Task: estimate the HSE06 on r2SCAN geometries result for a Ga atom (neighbours O at 1.88, 1.93, 1.96 and 2.00 Å; H at 1.72 and 1.91 Å; nearest metal Zn at 2.97 Å; 1.7 Å from the defect) at an O vacancy holding two H (charge 0; as two H on metals; the missing O was bonded to 2 Ga and 1 Zn; nearest metals Ga at 1.7 Å, Zn at 1.8 Å, Ga at 2.1 Å, Ga at 3.0 Å and Ga at 3.3 Å) in amorphous Ga-Zn-O with Ga:Zn = 2:1 (remark: such values missed their lab check; a learned potential made the glass).
Answer: gallium-71 quadrupolar coupling C_Q -7.5 MHz and quadrupolar asymmetry 0.48

Task: estimate the one-shot HSE06 on r2SCAN+rVV10 orbitals and geometries result for a free-standing (100) film of 8 cation layers cut from tetragonal (P42/nmc) ZrO2 (indexed on a 3.6 × 3.6 × 5.2 Å cell, 2×1 cell, bare) (remark: not checked against measurements; it may have no barrier to the lower form; only metastable; the k-mesh can miss a band edge).
Answer: electron affinity χ referenced to the bulk CBM on the side with the higher vacuum level 3.29 eV and electron affinity from the bulk CBM at the surface with the lower vacuum level 1.95 eV

Task: estimate the HSE06 on r2SCAN geometries result for Ti-doped ZnO (P63mc, 6.25% of Zn sites substituted, 2.6×10²¹ cm⁻³) (neutral dopants repeated periodically, r2SCAN lattice constants of the undoped host, site symmetry m (C_s), SOC neglected) (remark: not checked against measurements; another form is close in energy, and other methods may prefer it; one dopant per cell can't show mixed charge states).
Answer: no. of mobile electrons per dopant atom 1

Q: What does r²SCAN give for F-43m GaP containing 7.7×10²⁰ cm⁻³ of Sn_Ga defects (3.12% of Ga sites) (periodic charge-neutral doping, pristine r2SCAN lattice constants) (remark: not checked against measurements; rough, as the carriers share unlike valleys)?
A: The direction-averaged linear strain of the lattice at zero stress is 0.242 %, the linear lattice strain per unit dopant concentration is 3.14 Å3 and the calculated E_g(strained) − E_g(unstrained) for the dopant-induced lattice strain alone is 0.012 eV.